When orthorhombic Nb3W (Immm) is calculated with Eliashberg theory (on r2SCAN's linear response, with PBEsol's spin-orbit correction), the clean-limit coherence length (r2SCAN, with any SOC correction) is 82 nm, the λep⟨(ħω)²⟩ in r²SCAN, including any correction for spin–orbit coupling is 259 meV² and the Allen-Dynes logarithmic average frequency ωln (r2SCAN, any SOC correction included) is 14.8 meV. We ran Eliashberg theory (on r2SCAN's linear response, with PBEsol's spin-orbit correction) on tetragonal NbBi2 (I4/mcm) (spin-orbit: if heavy) and found that its clean-limit coherence length (r2SCAN, with any SOC correction) is 164 nm, its spread of the SC gap Δ(k) over the FS (r2SCAN, incl. any SOC correction) is 31 % and its λep⟨(ħω)²⟩ in r²SCAN, including any correction for spin–orbit coupling is 112 meV². We ran Eliashberg theory (on r2SCAN's linear response, with PBEsol's spin-orbit correction) on Li2IrSi3 (P63/mmc) and found that its clean-limit coherence length (r2SCAN, with any SOC correction) is 222 nm, its λep⟨(ħω)²⟩ in r²SCAN, including any correction for spin–orbit coupling is 492 meV² and its Allen-Dynes logarithmic average frequency ωln (r2SCAN, any SOC correction included) is 24.5 meV. When rhombohedral Ta2Si2P5 (R3m) (spin-orbit: if heavy) is calculated with Eliashberg theory (on r2SCAN's linear response, with PBEsol's spin-orbit correction), the clean-limit coherence length (r2SCAN, with any SOC correction) is 92 nm, the spread of the SC gap Δ(k) over the FS (r2SCAN, incl. any SOC correction) is 58 % and the λep⟨(ħω)²⟩ in r²SCAN, including any correction for spin–orbit coupling is 316 meV². We ran Eliashberg theory (on r2SCAN's linear response, with PBEsol's spin-orbit correction) on Ta3Nb3Sn2 (Pmm2) and found that its clean-limit coherence length (r2SCAN, with any SOC correction) is 7 nm, its λep⟨(ħω)²⟩ in r²SCAN, including any correction for spin–orbit coupling is 323 meV² and its logarithmically averaged phonon energy ħω_log is 11.5 meV. We ran Eliashberg theory (on r2SCAN's linear response, with PBEsol's spin-orbit correction) on Th3PaC4 (Fmm2) (spin-orbit: if heavy) and found that its clean-limit coherence length (r2SCAN, with any SOC correction) is 88 nm, its spread of the SC gap Δ(k) over the FS (r2SCAN, incl. any SOC correction) is 33 % and its λep⟨(ħω)²⟩ in r²SCAN, including any correction for spin–orbit coupling is 644 meV². We ran Eliashberg theory (on r2SCAN's linear response, with PBEsol's spin-orbit correction) on trigonal TlSn2SbTe2 (P-3m1) (spin-orbit: if heavy) and found that its clean-limit coherence length (r2SCAN, with any SOC correction) is 57 nm, its spread of the SC gap Δ(k) over the FS (r2SCAN, incl. any SOC correction) is 25 % and its λep⟨(ħω)²⟩ in r²SCAN, including any correction for spin–orbit coupling is 82 meV². We ran Eliashberg theory (on r2SCAN's linear response, with PBEsol's spin-orbit correction) on rhombohedral Hf3TiN4 (R-3m) (spin-orbit: if heavy) and found that its clean-limit coherence length (r2SCAN, with any SOC correction) is 47 nm, its spread of the SC gap Δ(k) over the FS (r2SCAN, incl. any SOC correction) is 39 % and its λep⟨(ħω)²⟩ in r²SCAN, including any correction for spin–orbit coupling is 1108 meV². We ran Eliashberg theory (on r2SCAN's linear response, with PBEsol's spin-orbit correction) on trigonal Ta8W (P-31m) (spin-orbit: if heavy) and found that its clean-limit coherence length (r2SCAN, with any SOC correction) is 53 nm, its spread of the SC gap Δ(k) over the FS (r2SCAN, incl. any SOC correction) is 30 % and its λep⟨(ħω)²⟩ in r²SCAN, including any correction for spin–orbit coupling is 179 meV². We ran Eliashberg theory (on r2SCAN's linear response, with PBEsol's spin-orbit correction) on rhombohedral Ga3SiTe2 (R3m) (spin-orbit: if heavy) and found that its clean-limit coherence length (r2SCAN, with any SOC correction) is 640 nm and its λep⟨(ħω)²⟩ in r²SCAN, including any correction for spin–orbit coupling is 232 meV². When hexagonal Pd2Te3 (P6_3/mmc) (spin-orbit: if heavy) is calculated with Eliashberg theory (on r2SCAN's linear response, with PBEsol's spin-orbit correction), the clean-limit coherence length (r2SCAN, with any SOC correction) is 174 nm, the spread of the SC gap Δ(k) over the FS (r2SCAN, incl. any SOC correction) is 43 % and the λep⟨(ħω)²⟩ in r²SCAN, including any correction for spin–orbit coupling is 82 meV². We ran Eliashberg theory (on r2SCAN's linear response, with PBEsol's spin-orbit correction) on tetragonal TaNb2Sn (P4_2/mmc) (spin-orbit: if heavy) and found that its clean-limit coherence length (r2SCAN, with any SOC correction) is 10 nm, its spread of the SC gap Δ(k) over the FS (r2SCAN, incl. any SOC correction) is 36 % and its λep⟨(ħω)²⟩ in r²SCAN, including any correction for spin–orbit coupling is 316 meV².